{"formula": "In3GaO6", "sg": "R3", "xc": "PET-OMat-S (machine-learned potential)", "volume per atom [Å³/atom]": 12.4}